Calculated properties

Within DFT (r2SCAN), CaHfSi₂O₇ [C2] is found to have an rms vibrational amplitude of Si in the a direction at 298 K of 0.060 angstrom, a root-mean-square displacement of silicon atoms along b at 298 K of 0.065 angstrom, an rms displacement of Si along c at 298 K of 0.061 angstrom, an rms vibrational amplitude of O in the a direction at 298 K of 0.085 angstrom, a root-mean-square displacement of oxygen atoms along b at 298 K of 0.084 angstrom and an rms displacement of O along c at 298 K of 0.088 angstrom.

Ge5As2Te8 [P-3m1] was studied in r2SCAN+rVV10, where its zz component of the As electric-field-gradient tensor in its principal axis system equals -1.01 ×10²¹ V/m², its absolute value of the nuclear quadrupole coupling constant of arsenic equals 7.60 MHz and its position of the highest-frequency peak in the arsenic NQR spectrum equals 3.80 MHz.

Within r2SCAN with HSE06 band edges, aluminum replacing titanium (Al_Ti) in Li₂Ti₆O₁₃ (lithium titanium oxide) [C2/m] (Wyckoff 4i, x = 0.23, y = 0, z = 0.77, growth conditions giving the defect its lowest formation energy) (remark: further charges may be stable) is found to have a formation energy ΔEf with the Fermi level at the center of the bandgap of 0.77 eV.

A niobium interstitial (Nbᵢ) in BaNb₂O₆ (barium niobium oxide) [Pbam] was studied in r2SCAN with HSE06 band edges (remark: further charges may be stable), where its zero-phonon line for hole capture in charge state +3 equals 2.99 eV, its relaxation energy for hole capture in charge state +3 equals 0.83 eV, its average phonon energy for hole capture in charge state +3 equals 68 meV, its lower-bound estimate of the Huang–Rhys parameter S for hole trapping in charge state +3 equals 12.2, its classical energy barrier for hole capture by multiphonon emission at charge +3 equals 1.39 eV and its emission peak energy for radiative hole capture in charge state +3 equals 2.16 eV.

NiCo3Cr8S16 [Pmm2] was studied in DFT (r2SCAN), where its spontaneous magnetization equals 0.31 T.

When CsCuS6 (P-1) is measured, the band gap is 2.2 eV. CsCuS₆ (cesium copper sulfide) [P1̄] (after r2SCAN+rVV10 structural relaxation) was studied in G0W0@r2SCAN, plus r2SCAN's shift by spin-orbit coupling, where its theoretical minimum direct band gap equals 2.36 eV.

Rh2NiAl [P4/mmm] was studied in r2SCAN+SOC, where its magnetocrystalline anisotropy constant equals -0.28 MJ/m³ and its E_MAE equals -0.089 meV per magnetic atom.

Within r2SCAN+SOC, 21H-SiC [P3m1] is found to have a ni(900 K) of 5.1e+14 cm^-3.

Within r2SCAN+U, Ba₂CoSbO₆ [C2/m] is found to have a hole mass 3° off [101] of 3.7 m_0, a hole mass 4° off [101̄] of 7.9 m_0 and a mh* along b of 10 m_0.

Vanadium replacing gallium in Ga₂Si₂O₇ [P2₁/c] (growth conditions most conducive to defect formation) was studied in r2SCAN with HSE06 band edges, where its E_form at the VBM (q = 0) equals 0.26 eV.

Within r2SCAN+SOC, Y₃Fe₇Si₂ (yttrium iron silicide) [R3̄m] is found to have a magnetocrystalline anisotropy constant of -0.40 MJ/m³ and an E_MAE of -0.067 meV per magnetic atom.

La₃CoGa₂ intermetallic [C2/c] was studied in DFT (r2SCAN) (remark: metallic, and in good metals electrons carry most of the heat), where its B/G equals 2.64, its longitudinal speed of sound equals 3.56 km s⁻¹, its transverse sound velocity equals 1.79 km s⁻¹, its average speed of sound equals 2.00 km s⁻¹, its ΘD equals 202 K and its minimum lattice thermal conductivity equals 0.45 W/m·K.